According to rev-vdW-DF2, SiCl2N(CH3)2 adsorbed on Si-terminated HfSi(210) (axes b < c < a) (remark: some starts fell apart, so it may be short-lived) has a shortest adsorbate-to-substrate N–Hf bond distance of 2.39 angstrom, a shortest adsorbate-to-substrate Si–Hf bond distance of 2.63 angstrom, a shortest adsorbate-to-substrate Cl–Hf bond distance of 2.66 angstrom, an intra-adsorbate C–N bond length of 1.49 angstrom, an intra-adsorbate N–Si bond length of 1.88 angstrom and a length of the longest Si-Cl bond within the adsorbed species of 2.40 angstrom.